crystal & space group & system & method & result & measured \\
\hline
cubic Ti2ReHg & Fm-3m, #225 & spin-orbit: if heavy & the Boltzmann equation for a metal (on r2SCAN's electron-phonon coupling, with PBEsol's spin-orbit correction) & phonon contribution to the electrical resistivity at 300 K 30.79 μΩ cm; ρph(300 K) along the best-conducting direction (r2SCAN, SOC-corrected where applicable) 30.79 μΩ cm; resistivity anisotropy ρ_max/ρ_min (r2SCAN, with any spin-orbit correction) 1.00; conduction-electron mean free path at 300 K calculated with r2SCAN plus any correction for spin-orbit interaction 5.2 nm; Drude relaxation time at 300 K (r2SCAN, with any spin-orbit correction) 15.1 fs; r2SCAN square-wire resistivity ρ (w = 8 nm, T = 300 K, any SOC correction included) 49.4 μΩ cm & - \\
hexagonal ordered Hf0.125Zr0.875 & P-6m2, #187 & spin-orbit: if heavy & the Boltzmann equation for a metal (on r2SCAN's electron-phonon coupling, with PBEsol's spin-orbit correction) & phonon contribution to the electrical resistivity at 300 K 43.94 μΩ cm; ρph(300 K) along the best-conducting direction (r2SCAN, SOC-corrected where applicable) 42.24 μΩ cm; resistivity anisotropy ρ_max/ρ_min (r2SCAN, with any spin-orbit correction) 1.06; conduction-electron mean free path at 300 K calculated with r2SCAN plus any correction for spin-orbit interaction 4.1 nm; Drude relaxation time at 300 K (r2SCAN, with any spin-orbit correction) 7.7 fs; r2SCAN square-wire resistivity ρ (w = 8 nm, T = 300 K, any SOC correction included) 59.9 μΩ cm & - \\
orthorhombic ditantalum silicide & Pnma, #62 & spin-orbit: if heavy & the Boltzmann equation for a metal (on r2SCAN's electron-phonon coupling, with PBEsol's spin-orbit correction) & phonon contribution to the electrical resistivity at 300 K 35.69 μΩ cm; ρph(300 K) along the best-conducting direction (r2SCAN, SOC-corrected where applicable) 27.75 μΩ cm; resistivity anisotropy ρ_max/ρ_min (r2SCAN, with any spin-orbit correction) 1.81; conduction-electron mean free path at 300 K calculated with r2SCAN plus any correction for spin-orbit interaction 7.8 nm; Drude relaxation time at 300 K (r2SCAN, with any spin-orbit correction) 16.7 fs; r2SCAN square-wire resistivity ρ (w = 8 nm, T = 300 K, any SOC correction included) 48.6 μΩ cm & Ta2Si (I4/mcm): resistivity 124 μΩ cm (293 K) \\
rhombohedral HfZrTaW3 & R3m, #160 & spin-orbit: if heavy & the Boltzmann equation for a metal (on r2SCAN's electron-phonon coupling, with PBEsol's spin-orbit correction) & phonon contribution to the electrical resistivity at 300 K 14.55 μΩ cm; ρph(300 K) along the best-conducting direction (r2SCAN, SOC-corrected where applicable) 13.58 μΩ cm; resistivity anisotropy ρ_max/ρ_min (r2SCAN, with any spin-orbit correction) 1.25; conduction-electron mean free path at 300 K calculated with r2SCAN plus any correction for spin-orbit interaction 14.1 nm; Drude relaxation time at 300 K (r2SCAN, with any spin-orbit correction) 23.1 fs; r2SCAN square-wire resistivity ρ (w = 8 nm, T = 300 K, any SOC correction included) 33.9 μΩ cm & - \\
orthorhombic Sc2TiN3 & Immm, #71 & spin-orbit: if heavy & phonons alone in r2SCAN, at 300 K & phonon contribution to the electrical resistivity at 300 K 17.35 μΩ cm; conduction-electron mean free path at 300 K calculated with r2SCAN plus any correction for spin-orbit interaction 8.0 nm & - \\
cubic Rh4Zn3Sn & Im-3m, #229 & spin-orbit: if heavy & the Boltzmann equation for a metal (on r2SCAN's electron-phonon coupling, with PBEsol's spin-orbit correction) & phonon contribution to the electrical resistivity at 300 K 4.97 μΩ cm; ρph(300 K) along the best-conducting direction (r2SCAN, SOC-corrected where applicable) 4.97 μΩ cm; resistivity anisotropy ρ_max/ρ_min (r2SCAN, with any spin-orbit correction) 1.00; conduction-electron mean free path at 300 K calculated with r2SCAN plus any correction for spin-orbit interaction 27.3 nm; Drude relaxation time at 300 K (r2SCAN, with any spin-orbit correction) 34.0 fs; r2SCAN square-wire resistivity ρ (w = 8 nm, T = 300 K, any SOC correction included) 22.7 μΩ cm & - \\
orthorhombic Ti3W2MoB4 & Amm2, #38 & spin-orbit: if heavy & the Boltzmann equation for a metal (on r2SCAN's electron-phonon coupling, with PBEsol's spin-orbit correction) & phonon contribution to the electrical resistivity at 300 K 12.94 μΩ cm; ρph(300 K) along the best-conducting direction (r2SCAN, SOC-corrected where applicable) 8.76 μΩ cm; resistivity anisotropy ρ_max/ρ_min (r2SCAN, with any spin-orbit correction) 1.95; conduction-electron mean free path at 300 K calculated with r2SCAN plus any correction for spin-orbit interaction 14.9 nm; Drude relaxation time at 300 K (r2SCAN, with any spin-orbit correction) 24.8 fs; r2SCAN square-wire resistivity ρ (w = 8 nm, T = 300 K, any SOC correction included) 24.9 μΩ cm & - \\
Na2CdIn & Pmma & spin-orbit: if heavy & phonons alone in r2SCAN, at 300 K & phonon contribution to the electrical resistivity at 300 K 20.70 μΩ cm; conduction-electron mean free path at 300 K calculated with r2SCAN plus any correction for spin-orbit interaction 9.7 nm & - \\
monoclinic MgZr4N5 & C2/m, #12 & spin-orbit: if heavy & phonons alone in r2SCAN, at 300 K & phonon contribution to the electrical resistivity at 300 K 26.79 μΩ cm; conduction-electron mean free path at 300 K calculated with r2SCAN plus any correction for spin-orbit interaction 4.8 nm & - \\
tetragonal Hf2ZrSb & P4_2/mmc, #131 & spin-orbit: if heavy & the Boltzmann equation for a metal (on r2SCAN's electron-phonon coupling, with PBEsol's spin-orbit correction) & phonon contribution to the electrical resistivity at 300 K 91.26 μΩ cm; ρph(300 K) along the best-conducting direction (r2SCAN, SOC-corrected where applicable) 82.26 μΩ cm; resistivity anisotropy ρ_max/ρ_min (r2SCAN, with any spin-orbit correction) 1.17; conduction-electron mean free path at 300 K calculated with r2SCAN plus any correction for spin-orbit interaction 1.2 nm; Drude relaxation time at 300 K (r2SCAN, with any spin-orbit correction) 3.1 fs; r2SCAN square-wire resistivity ρ (w = 8 nm, T = 300 K, any SOC correction included) 89.8 μΩ cm & - \\
trigonal Sc2ZrN3 & P-3m1, #164 & spin-orbit: if heavy & phonons alone in r2SCAN, at 300 K & phonon contribution to the electrical resistivity at 300 K 18.02 μΩ cm; conduction-electron mean free path at 300 K calculated with r2SCAN plus any correction for spin-orbit interaction 9.7 nm & - \\
ZrTiIr & I4mm & spin-orbit: if heavy & the Boltzmann equation for a metal (on r2SCAN's electron-phonon coupling, with PBEsol's spin-orbit correction) & phonon contribution to the electrical resistivity at 300 K 18.50 μΩ cm; ρph(300 K) along the best-conducting direction (r2SCAN, SOC-corrected where applicable) 16.18 μΩ cm; resistivity anisotropy ρ_max/ρ_min (r2SCAN, with any spin-orbit correction) 1.60; conduction-electron mean free path at 300 K calculated with r2SCAN plus any correction for spin-orbit interaction 8.8 nm; Drude relaxation time at 300 K (r2SCAN, with any spin-orbit correction) 17.6 fs; r2SCAN square-wire resistivity ρ (w = 8 nm, T = 300 K, any SOC correction included) 34.2 μΩ cm & - \\
gamma-nickel & - & - & phonons alone in PBEsol, with the spins held in order, at 300 K & phonon contribution to the electrical resistivity at 300 K 1.68 μΩ cm; mean free path of conduction electrons at 300 K limited by lattice vibrations alone 70.7 nm & resistivity 6.9 μΩ cm (bulk) \\
hexagonal Nb3AlC2 & P6_3/mmc, #194 & spin-orbit: if heavy & phonons alone in r2SCAN, at 300 K & phonon contribution to the electrical resistivity at 300 K 57.93 μΩ cm; conduction-electron mean free path at 300 K calculated with r2SCAN plus any correction for spin-orbit interaction 6.3 nm & - \\
cubic Sc4PdZn3 & Im-3m, #229 & spin-orbit: if heavy & phonons alone in r2SCAN, at 300 K & phonon contribution to the electrical resistivity at 300 K 39.01 μΩ cm; conduction-electron mean free path at 300 K calculated with r2SCAN plus any correction for spin-orbit interaction 4.3 nm & - \\
orthorhombic Ni2ZrGe & Pnma, #62 & spin-orbit: if heavy & phonons alone in r2SCAN, at 300 K & phonon contribution to the electrical resistivity at 300 K 58.49 μΩ cm; conduction-electron mean free path at 300 K calculated with r2SCAN plus any correction for spin-orbit interaction 3.8 nm & - \\
Li7Mg2 & P-3m1 & spin-orbit: if heavy & phonons alone in r2SCAN, at 300 K & phonon contribution to the electrical resistivity at 300 K 13.49 μΩ cm; conduction-electron mean free path at 300 K calculated with r2SCAN plus any correction for spin-orbit interaction 9.1 nm & - \\
211 MAX phase Ti2AlC & - & spin-orbit: if heavy & phonons alone in r2SCAN, at 300 K & phonon contribution to the electrical resistivity at 300 K 11.14 μΩ cm; conduction-electron mean free path at 300 K calculated with r2SCAN plus any correction for spin-orbit interaction 15.7 nm & resistivity 36 μΩ cm (211 MAX phase, 300 K) \\
rhombohedral Y2Rh3In & R-3m, #166 & spin-orbit: if heavy & phonons alone in r2SCAN, at 300 K & phonon contribution to the electrical resistivity at 300 K 39.75 μΩ cm; conduction-electron mean free path at 300 K calculated with r2SCAN plus any correction for spin-orbit interaction 4.2 nm & - \\
TiWAu & P4/nmm & spin-orbit: if heavy & the Boltzmann equation for a metal (on r2SCAN's electron-phonon coupling, with PBEsol's spin-orbit correction) & phonon contribution to the electrical resistivity at 300 K 19.58 μΩ cm; ρph(300 K) along the best-conducting direction (r2SCAN, SOC-corrected where applicable) 16.09 μΩ cm; resistivity anisotropy ρ_max/ρ_min (r2SCAN, with any spin-orbit correction) 2.15; conduction-electron mean free path at 300 K calculated with r2SCAN plus any correction for spin-orbit interaction 9.8 nm; Drude relaxation time at 300 K (r2SCAN, with any spin-orbit correction) 19.2 fs; r2SCAN square-wire resistivity ρ (w = 8 nm, T = 300 K, any SOC correction included) 28.5 μΩ cm & - \\
B2 FeCo & - & - & phonons alone in PBEsol, with the spins held in order, at 300 K & phonon contribution to the electrical resistivity at 300 K 2.44 μΩ cm; mean free path of conduction electrons at 300 K limited by lattice vibrations alone 59.9 nm & FeCo (phase not stated): resistivity 7 μΩ cm (298 K) \\
monoclinic ScZr2N3 & C2/m, #12 & spin-orbit: if heavy & phonons alone in r2SCAN, at 300 K & phonon contribution to the electrical resistivity at 300 K 16.95 μΩ cm; conduction-electron mean free path at 300 K calculated with r2SCAN plus any correction for spin-orbit interaction 6.4 nm & - \\
orthorhombic K2Pd2Sn & Immm, #71 & spin-orbit: if heavy & the Boltzmann equation for a metal (on r2SCAN's electron-phonon coupling, with PBEsol's spin-orbit correction) & phonon contribution to the electrical resistivity at 300 K 28.89 μΩ cm; ρph(300 K) along the best-conducting direction (r2SCAN, SOC-corrected where applicable) 14.54 μΩ cm; resistivity anisotropy ρ_max/ρ_min (r2SCAN, with any spin-orbit correction) 19.98; conduction-electron mean free path at 300 K calculated with r2SCAN plus any correction for spin-orbit interaction 6.8 nm; Drude relaxation time at 300 K (r2SCAN, with any spin-orbit correction) 9.3 fs; r2SCAN square-wire resistivity ρ (w = 8 nm, T = 300 K, any SOC correction included) 21.4 μΩ cm & - \\
MnCo3Ge2 & P-3m1 & - & phonons alone in PBEsol, with the spins held in order, at 300 K & phonon contribution to the electrical resistivity at 300 K 15.99 μΩ cm; mean free path of conduction electrons at 300 K limited by lattice vibrations alone 10.6 nm & - \\